Compound; Symmetry; System; Functional; Remark; Defect formation energy [eV]
Sr6Sn2O; P21/c; neutral Sn vacancy, 36-atom cell, from the pure elements; AM05; doubtful: it includes the strain energy of another functional's geometry; 3.04
ZrCu4Zn; F-43m; neutral V_Cu, 24-atom host supercell, chemical potentials taken from the elemental phases; r²SCAN+D3(BJ)-ATM; -; 1.31
LaCu4Al8; Immm; neutral Al_i, 26-atom host supercell, chemical potentials taken from the elemental phases; LDA; doubtful: it includes the strain energy of another functional's geometry; 2.14
Na2MnSiSe4; P-4; neutral Si_Mn (site 2 of 2), 32-atom host supercell, chemical potentials taken from the elemental phases; SCAN; doubtful: it includes the strain energy of another functional's geometry; 3.05
KMgCl3; P4/mbm; neutral V_Cl (4-fold site), 40-atom host supercell, chemical potentials taken from the elemental phases; r²SCAN+rVV10; -; 4.93
Zr6AuGa; Pm-3; neutral Zr_Au, 32-atom host supercell, chemical potentials taken from the elemental phases; r2SCAN; -; 2.80
Sb6SSe3Te5; P1; neutral V_Se (site 2 of 3), 30-atom host supercell, chemical potentials taken from the elemental phases; SevenNet-l3i5+D3(BJ) (machine-learned potential); -; 1.23
NbMoPt2Al4; Pmm2; neutral V_Al (site 4 of 4), 32-atom host supercell, chemical potentials taken from the elemental phases; HSE06; doubtful: it includes the strain energy of another functional's geometry; 1.90